Simulation summary

MnHgTe2 (R-3m), In substituting for Hg, 1 in 7; optB86b-vdW (remark: doubtful: it includes the strain energy of another functional's geometry); substitution energy: -0.15 eV
Co₃GaC (Pm3̄m), Ga-site Ge (GeGa), 1 in 7; r²SCAN+SOC (remark: doubtful: it includes the strain energy of another functional's geometry); substitution energy: 0.70 eV
YSeO₃F (P2₁/c), Se-site Ga (GaSe), 1 in 4; SevenNet-l3i5 (machine-learned potential); substitution energy: 0.13 eV
Ag4HgGe2S7 (Cc), Ga substituting for Ge (site 1 of 2), 1 in 4; DFT (r2SCAN); substitution energy: -0.25 eV
Ga₂Al₄N₃As₃ (P3m1), Al-site Si (SiAl) (next to 4 As), 1 in 12; PET-MAD-S 1.6 (machine-learned potential); substitution energy: 0.67 eV
Pt₂AgGa (P4/mmm), Ga-site Si (SiGa), 1 in 8; PET-MAD-S 1.6 (machine-learned potential); substitution energy: 0.16 eV
double perovskite strontium aluminum niobate, Nb-site Sc (ScNb), 1 in 4; TM (remark: doubtful: it includes the strain energy of another functional's geometry); substitution energy: 2.93 eV
ordered Ga₀.₂₅Al₀.₇₅As (R3m), Al-site Pb (PbAl) (site 4 of 6), 1 in 18; BLYP (remark: doubtful: it includes the strain energy of another functional's geometry); substitution energy: 2.29 eV
AgCu₂PS₄ (Pmn2₁), S-site Br (BrS) (site 1 of 3), 1 in 16; DFT (r2SCAN); substitution energy: 0.87 eV
antifluorite Mg2Ge (Fm-3m), P substituting for Mg, 1 in 16; DFT-PBEsol (remark: doubtful); substitution energy: 1.77 eV
Sc₁₀Ga₃As₃ (P6̄2m), Ga-site Zn (ZnGa), 1 in 6; hybrid DFT (HSE06); substitution energy: 1.20 eV
Ag₂ZnF₅ (Cc), Zn-site Hg (HgZn), 1 in 4; DFT-PBEsol; substitution energy: 2.58 eV
Cs₂KRhF₆ (Fm3̄m), K-site Na (NaK), 1 in 4; r²SCAN+D3(BJ)-ATM; substitution energy: 0.35 eV
K₂HfTaO₆ (Fm3̄m), K-site Ca (CaK), 1 in 8; DFT (r2SCAN); substitution energy: -4.43 eV
Ba₂GaBi₅ (I4mm), Ga-site In (InGa), 1 in 4; SG4; substitution energy: -0.23 eV
InGa₃N₂As₂ (Pm), As-site Sn (SnAs) (next to 3 Ga and 1 In), 1 in 8; BEEF-vdW (remark: doubtful: it includes the strain energy of another functional's geometry); substitution energy: 1.70 eV
ordered Mg₀.₅Zn₀.₅O (P2/m), O-site N (NO) (next to 4 Mg and 2 Zn), 1 in 16; DFT (LDA) (remark: doubtful: it includes the strain energy of another functional's geometry); substitution energy: 5.04 eV
titanium dioxide-II (Pbcn), Ti-site Ba (BaTi), 1 in 16; DFT-PBEsol; substitution energy: 6.04 eV
Bi₅SbSe₂Te₇ (P1), Se-site I (ISe) (next to 6 Bi), 1 in 4; r²SCAN+D3(BJ) (remark: doubtful); substitution energy: 0.53 eV
neptunium nitride (Fm3̄m), Np-site Ti (TiNp), 1 in 16; DFT-PBEsol; substitution energy: -1.24 eV
Ti2Sn (P63/mmc), Co substituting for Sn, 1 in 12; DFT-PBEsol (remark: doubtful); substitution energy: 0.72 eV
NiAs-type barium oxide, Ba-site Ca (CaBa), 1 in 18; hybrid DFT (HSE06); substitution energy: -0.08 eV
LaYPdCu (F4̄3m), Cu-site Ag (AgCu), 1 in 8; DFT (LDA) (remark: doubtful: it includes the strain energy of another functional's geometry); substitution energy: -0.23 eV
Ba₂HfSe₄ (P2₁/m), Hf-site Lu (LuHf), 1 in 4; PET-OMat-S (machine-learned potential); substitution energy: 0.35 eV
MnBiO₄ (Cmmm), Mn-site Cd (CdMn), 1 in 4; DFT (r2SCAN) (remark: doubtful); substitution energy: 2.94 eV
SrZnOTe (P2₁), Zn-site In (InZn), 1 in 8; MS0 (remark: doubtful: it includes the strain energy of another functional's geometry); substitution energy: 1.19 eV
Cr3Si-type Nb₃Pt, Nb-site Zn (ZnNb), 1 in 24; r²SCAN+SOC (remark: doubtful: it includes the strain energy of another functional's geometry); substitution energy: 0.31 eV
Zr₅Si₄ (P6₃/mcm), Si-site As (AsSi) (13-fold site), 1 in 16; MACE-MPA-0 (machine-learned potential); substitution energy: -0.39 eV
Ta2O5 (Cmmm), In substituting for Ta, 1 in 12; hybrid DFT (HSE06) (remark: doubtful: it includes the strain energy of another functional's geometry); substitution energy: 10.41 eV
BaCa₂MgSi₂O₈ (P3̄), Ca-site Na (NaCa), 1 in 6; SOGGA; substitution energy: 4.77 eV
NbCo₂ (Fd3̄m), Nb-site In (InNb), 1 in 8; PET-OMat-S (machine-learned potential); substitution energy: 0.50 eV
Ru₃CuAl₄ (Pmmm), Al-site Pb (PbAl) (next to 6 Al and 8 Ru), 1 in 16; PET-MAD-S 1.6 (machine-learned potential); substitution energy: 3.34 eV